With r²SCAN, we obtain for RaCuAl4Si2 (R-3m) a volume per atom of 21.4 Å^3/atom.
With r²SCAN, we obtain for GeIrSe (P21/c) a crystal density of 10.50 g/cm^3, an E_compound − E_competing phases of -41 meV/atom and a crystal binding energy relative to isolated atoms of 5.01 eV atom⁻¹.
Calculations on orthorhombic LaNiC2 (lanthanum nickel carbide) (Amm2) with r²SCAN yield a crystal density of 6.61 g/cm^3, an E_compound − E_competing phases of -33 meV/atom, a crystal binding energy relative to isolated atoms of 6.30 eV atom⁻¹ and a total density of states (TDOS) at E_F of 0.51 per eV per atom.
Calculations on monoclinic LaLuO3 (lanthanum lutetium oxide) (Cm) with r²SCAN yield a volume per atom of 14.9 Å^3/atom.
With r²SCAN, we obtain for hexagonal Nd3BeAlS7 (neodymium beryllium aluminum sulfide) (P63) a formation enthalpy of -1.91 eV atom⁻¹.
With r²SCAN, we obtain for a (01-12)-oriented surface of trigonal YAgF4 (yttrium silver fluoride) (P3) an E_surf of 0.65 J/m^2.
With r²SCAN, we obtain for a (101)-oriented orthorhombic LiTiSiO4 surface (Pnma) (remark: may be polar) an E_surf of 1.18 J/m^2.
With r²SCAN, we obtain for monoclinic intermetallic Ni5Pt3 (P2/m) a crystal density of 14.46 g/cm^3, an E_compound − E_competing phases of 14 meV/atom, a crystal binding energy relative to isolated atoms of 5.11 eV atom⁻¹ and a total density of states (TDOS) at E_F of 0.84 per eV per atom.
With DD-r2SCANH with spin-orbit coupling, we obtain for rhombohedral Y3SbS6 (R-3) a DD-r²SCANH direct–fundamental gap difference E_g,dir − E_g of 0.22 eV.
With a search for surface states (r2SCAN), we obtain for orthorhombic Mg23ZnSb4As4N8 (Amm2) (remark: may differ on a face or cut of like energy) a calculated combined extension of occupied and unoccupied surface states into the gap of 0.00 eV, a calculated band gap narrowing due to occupied surface states of 0.00 eV and a calculated band gap narrowing due to unoccupied surface states of 0.00 eV.
With r²SCAN, we obtain for orthorhombic Hf3BN (Pnma) a formation enthalpy of -1.17 eV atom⁻¹.
With r²SCAN, we obtain for Ti6NiPd (P4mm) a shear modulus μ of 47 GPa and a modulus of elasticity in tension of 127 GPa.
Calculations on Ti2AgC (P21/m) with r²SCAN yield a volume per atom of 14.0 Å^3/atom.
Calculations on the (0001) surface of Fe2Si (P-3m1) (slab: large) with the study of adsorption in BEEF-vdW (on RPBE's structures) yield a standard deviation of the hydrogen adsorption energy over the BEEF-vdW ensemble of 0.08 eV, a standard deviation of the chlorine adsorption energy over the BEEF-vdW ensemble of 0.13 eV and a σ_BEEF-vdW(ΔE_ads(H) − ΔE_ads(Cl)) of 0.14 eV.
With r²SCAN, we obtain for trigonal Sc2Zr2Tl2C3 (scandium zirconium thallium carbide) (P-3m1) a volume per atom of 16.9 Å^3/atom.
With r²SCAN, we obtain for monoclinic Y2MgZrO6 (yttrium magnesium zirconium oxide) (P21/c) (remark: without LO-TO splitting) a highest phonon wavenumber at q = 0 (without LO–TO splitting) of 684 1/cm.